{"formula": "plasma-free, thermal ALD of TiSi2 on the Si-terminated (111) face of its C54 polymorph, dosing Ti(CH3CH(CH3)O)4 before Si2H6", "case": "doses: 10 Pa for 2 s then 100 Pa for 10 s, with 5 s purges", "xc": "a mean-field microkinetic model on optB88-vdW//rev-vdW-DF2 (worse than guessing on published processes)", "remark": "this model missed its lab check; the model has no sink for the precursor's carbon, so any that stays limits growth; saturation is unsure, as dense layers rebuild the surface; no growth of TiSi2, with solid SiC favoured; that may be false, as this functional puts deposition too far uphill; not yet steady", "net growth per cycle (GPC) of Si at 100 °C [atoms/nm²]": 0.0069, "net growth per cycle (GPC) of Ti at 100 °C [atoms/nm²]": 0.00}